With PBE, we obtain for TiIn3O6 in R3 a crystal density of 6.374 g cm⁻³, an avg. NN distance r_NN of 2.075 angstrom, an a-axis length of 5.507 angstrom, a unit cell dimension c of 14.53 angstrom, an average distance from In to its 6 nearest neighbors of 2.253 angstrom and an average distance from Ti to its 6 nearest neighbors of 2.048 angstrom.

With PBEsol, we obtain for Ti2ZrVGe2Si6 in C222 a crystal density of 5.268 g cm⁻³, an avg. NN distance r_NN of 2.559 angstrom, an a-axis length of 4.829 angstrom, a cell parameter along the b axis of 8.633 angstrom, a unit cell dimension c of 8.343 angstrom and an average distance from V to its 10 nearest neighbors of 2.655 angstrom.

With PBE, we obtain for K3BiS4 in Cmc21 a crystal density of 3.031 g cm⁻³, an avg. NN distance r_NN of 2.757 angstrom, an a-axis length of 10.93 angstrom, a cell parameter along the b axis of 11.57 angstrom, a unit cell dimension c of 7.876 angstrom and an average distance from Bi to its 4 nearest neighbors of 2.477 angstrom.

With PBE, we obtain for SiGe2N4 in I-42d a crystal density of 4.957 g cm⁻³, an avg. NN distance r_NN of 1.785 angstrom, an a-axis length of 6.792 angstrom, a unit cell dimension c of 6.663 angstrom, an average distance from Si to its 4 nearest neighbors of 1.753 angstrom and an average distance from Ge to its 4 nearest neighbors of 1.866 angstrom.

With PBEsol, we obtain for Nb2Ti2C3N in I4/mmm a crystal density of 6.631 g cm⁻³, an avg. NN distance r_NN of 2.162 angstrom, an a-axis length of 4.363 angstrom, a unit cell dimension c of 8.726 angstrom, an average distance from N to its 6 nearest neighbors of 2.199 angstrom and an average distance from C to its 6 nearest neighbors of 2.176 angstrom.

Calculations on Rb2TeBr5Cl in I4mm with LDA yield a crystal density of 4.402 g cm⁻³, an avg. NN distance r_NN of 2.861 angstrom, an a-axis length of 7.346 angstrom, a unit cell dimension c of 10.25 angstrom, an average distance from Cl to the nearest atom of 2.538 angstrom and an average distance from Br to the nearest atom of 2.677 angstrom.

Calculations on HfZrBr4Cl4 in P2 with PBE+D3(BJ) yield a crystal density of 4.041 g cm⁻³, an avg. NN distance r_NN of 2.465 angstrom, an a-axis length of 6.336 angstrom, a cell parameter along the b axis of 7.654 angstrom, a unit cell dimension c of 6.436 angstrom and an angle between the a and c axes of the conventional cell of 105.7 degrees.

With PBEsol, we obtain for CdTaVO6 in Cm a crystal density of 6.478 g cm⁻³, an avg. NN distance r_NN of 1.851 angstrom, an a-axis length of 9.641 angstrom, a cell parameter along the b axis of 3.689 angstrom, a unit cell dimension c of 6.993 angstrom and an angle between the a and c axes of the conventional cell of 114.9 degrees.

With PBEsol, we obtain for PbCd5Se2S3Te in Cm a crystal density of 5.525 g cm⁻³, an avg. NN distance r_NN of 2.597 angstrom, an a-axis length of 14.63 angstrom, a cell parameter along the b axis of 4.290 angstrom, a unit cell dimension c of 12.25 angstrom and an angle between the a and c axes of the conventional cell of 115.9 degrees.

With PBEsol, we obtain for K2PdBr3Cl in Amm2 a crystal density of 3.427 g cm⁻³, an avg. NN distance r_NN of 2.619 angstrom, an a-axis length of 4.242 angstrom, a cell parameter along the b axis of 10.01 angstrom, a unit cell dimension c of 10.49 angstrom and an average distance from Cl to the nearest atom of 2.311 angstrom.

Calculations on KRbCu2Cl3Br3 in Cm with PBEsol yield a crystal density of 3.869 g cm⁻³, an avg. NN distance r_NN of 2.539 angstrom, an a-axis length of 12.06 angstrom, a cell parameter along the b axis of 6.834 angstrom, a unit cell dimension c of 6.232 angstrom and an angle between the a and c axes of the conventional cell of 92.86 degrees.

With PBEsol, we obtain for Fe3Co2Pt in Cmmm a crystal density of 11.38 g cm⁻³, an avg. NN distance r_NN of 2.491 angstrom and an average distance from Pt to its 12 nearest neighbors of 2.571 angstrom.

With PBEsol, we obtain for Hf2Ta3CN4 in Cm a crystal density of 14.67 g cm⁻³, an avg. NN distance r_NN of 2.183 angstrom, an a-axis length of 10.45 angstrom, a cell parameter along the b axis of 3.141 angstrom, a unit cell dimension c of 7.651 angstrom and an angle between the a and c axes of the conventional cell of 119.2 degrees.

Calculations on Mg4Cd2P2I5Cl in I4/mmm with PBE yield a crystal density of 4.479 g cm⁻³, an avg. NN distance r_NN of 2.866 angstrom, an a-axis length of 8.191 angstrom, a unit cell dimension c of 11.65 angstrom, an average distance from Cl to its 4 nearest neighbors of 2.791 angstrom and an average distance from I to its 4 nearest neighbors of 2.924 angstrom.

With PBEsol, we obtain for FePd5 in Cm a crystal density of 11.45 g cm⁻³, an avg. NN distance r_NN of 2.649 angstrom, an a-axis length of 10.12 angstrom, a cell parameter along the b axis of 2.730 angstrom, a unit cell dimension c of 6.416 angstrom and an angle between the a and c axes of the conventional cell of 105.9 degrees.

Calculations on MgCd2ZnS4 in I-4 with PBEsol yield a crystal density of 4.048 g cm⁻³, an avg. NN distance r_NN of 2.393 angstrom, an a-axis length of 5.668 angstrom, a unit cell dimension c of 11.30 angstrom and an average distance from S to its 4 nearest neighbors of 2.455 angstrom.